DFT results

Q: What does r2SCAN+rVV10 give for amorphous silicon lanthanum oxynitride (La/(Si+La) = 0.37, N/(N+O) = 0.6) (remark: a learned potential made the glass; this method failed its lab check; its conductivities tend to be low)?
A: The k_AF (T = 600 K) is 0.891 W/(m·K).

Task: estimate the r2SCAN+rVV10 result for a-Ge0.5Sb0.05Te0.18Se0.27 (remark: a learned potential made the glass; this method failed its lab check; its conductivities tend to be low).
Answer: k_AF (T = 600 K) 0.186 W/(m·K)

Q: What does r2SCAN+rVV10 give for a-Ge0.75Nb0.18Bi0.07O2.055 (remark: a learned potential made the glass; the cells have voids; this method failed its lab check; its conductivities tend to be low)?
A: The k_AF (T = 600 K) is 0.595 W/(m·K).

Q: What does r2SCAN+rVV10 give for a-As0.39Te0.61 (remark: a learned potential made the glass; this method failed its lab check; its conductivities tend to be low)?
A: The k_AF (T = 100 K) is 0.131 W/(m·K), the k_AF (T = 150 K) is 0.136 W/(m·K), the k_AF (T = 200 K) is 0.137 W/(m·K), the k_AF (T = 250 K) is 0.138 W/(m·K), the k_AF (T = 400 K) is 0.139 W/(m·K) and the k_AF (T = 500 K) is 0.140 W/(m·K).

Task: estimate the r2SCAN+rVV10 result for a-La0.31Te0.69O1.845 (remark: a learned potential made the glass; this method failed its lab check; its conductivities tend to be low).
Answer: k_AF (T = 600 K) 0.546 W/(m·K)

Q: What does r2SCAN+rVV10 give for a-Ti0.88Hf0.12O2 (remark: a learned potential made the glass; this method failed its lab check; its conductivities tend to be low)?
A: The k_AF (T = 600 K) is 1.34 W/(m·K).

Task: estimate the r2SCAN+rVV10 result for ZnO–SnO2 glass (52 mol% ZnO, 48 mol% SnO2) (remark: a learned potential made the glass; this method failed its lab check; its conductivities tend to be low).
Answer: k_AF (T = 600 K) 0.927 W/(m·K)

Q: What does r2SCAN+rVV10 give for amorphous Sb52Se21Te14S13 (remark: a learned potential made the glass; this method failed its lab check; its conductivities tend to be low)?
A: The k_AF (T = 600 K) is 0.162 W/(m·K).

Task: estimate the r2SCAN+rVV10 result for a-In0.4Sn0.34Si0.26O1.8 (remark: a learned potential made the glass; this method failed its lab check; its conductivities tend to be low).
Answer: k_AF (T = 100 K) 0.390 W/(m·K), k_AF (T = 150 K) 0.507 W/(m·K), k_AF (T = 200 K) 0.585 W/(m·K), k_AF (T = 250 K) 0.638 W/(m·K), k_AF (T = 400 K) 0.724 W/(m·K) and k_AF (T = 500 K) 0.751 W/(m·K)

Task: estimate the r2SCAN+rVV10 result for amorphous Al71P29 oxide (remark: a learned potential made the glass; this method failed its lab check; its conductivities tend to be low).
Answer: k_AF (T = 100 K) 0.465 W/(m·K), k_AF (T = 150 K) 0.692 W/(m·K), k_AF (T = 200 K) 0.862 W/(m·K), k_AF (T = 250 K) 0.988 W/(m·K), k_AF (T = 400 K) 1.20 W/(m·K) and k_AF (T = 500 K) 1.27 W/(m·K)

Q: What does r2SCAN+rVV10 give for a-Ta0.31Ti0.31Bi0.17Te0.21O2.07 (remark: a learned potential made the glass; this method failed its lab check; its conductivities tend to be low)?
A: The k_AF (T = 100 K) is 0.328 W/(m·K), the k_AF (T = 150 K) is 0.452 W/(m·K), the k_AF (T = 200 K) is 0.543 W/(m·K), the k_AF (T = 250 K) is 0.610 W/(m·K), the k_AF (T = 400 K) is 0.720 W/(m·K) and the k_AF (T = 500 K) is 0.756 W/(m·K).

Q: What does r2SCAN+rVV10 give for a-Zn0.61Ga0.26W0.13O1.39 (remark: a learned potential made the glass; this method failed its lab check; its conductivities tend to be low)?
A: The k_AF (T = 100 K) is 0.423 W/(m·K), the k_AF (T = 150 K) is 0.537 W/(m·K), the k_AF (T = 200 K) is 0.610 W/(m·K), the k_AF (T = 250 K) is 0.660 W/(m·K), the k_AF (T = 400 K) is 0.737 W/(m·K) and the k_AF (T = 500 K) is 0.760 W/(m·K).